Simulation summary

1. Y$_{2}$NbRuSi$_{2}$ [P$\bar{4}$m2, no. 115]: r2SCAN meta-GGA log-log slope of magnetic moment versus volume 1.71, K 109 GPa
2. triclinic C15H8BrNS2 [P-1]: r²SCAN+rVV10 bulk/shear modulus ratio 2.50, longitudinal sound velocity v$_{L}$ 3.18 km/s, shear sound velocity 1.63 km/s, mean sound velocity v$_{m}$ 1.82 km/s, Debye temperature 239 K, glass limit of κ$_{lat}$ 0.69 W/m·K
3. La$_{4}$NiAu$_{3}$ [Pmm2, no. 25]: r2SCAN meta-GGA ε″ (interband, 0.5 eV) 68, ε″ (interband, 0.75 eV) 40, ε″ (interband, 1 eV) 29, ε″ (interband, 1.25 eV) 25, ε″ (interband, 1.5 eV) 21, ε″ (interband, 2 eV) 13
4. ScPd$_{5}$Ag$_{2}$ [I4/mmm, no. 139]: r2SCAN meta-GGA reflectance dip wavelength 500 nm, reflectance R(λ$_{dip}$) 55 %
5. MgPtZn [Imma, no. 74]: r2SCAN meta-GGA plasma energy ħω_p 5.93 eV, Fermi velocity v$_{F}$ (rms) 8.96 ×10⁵ m/s, ρ·λ 13.2 ×10⁻¹⁶ Ω m², minimum plasma frequency 4.22 eV, plasma frequency along the direction where it is highest 7.16 eV, ρλ product along the best axis 9.06 ×10⁻¹⁶ Ω m²
6. CsKSnSeS2 [C2/m]: r²SCAN+rVV10 number of electrons in occupied 5p states per Sn atom 2.0, number of electrons in occupied 4p states per Se atom 4.9, Se 4p-band center vs. VBM (occupied states) -0.84 eV, number of electrons in occupied 3p states per S atom 4.9, S 3p-band center vs. VBM (occupied states) -1.60 eV
7. MnIn$_{2}$TiO$_{6}$ [R3, no. 146]: r²SCAN+U basal-plane hole effective mass 2.2 m_0, effective hole mass along the crystallographic c axis 1.7 m_0
8. TiPd$_{5}$ [Cmmm, no. 65]: r2SCAN meta-GGA R(450 nm) 66 %, R(550 nm) 67 %, R(633 nm) 67 %, R(650 nm) 67 %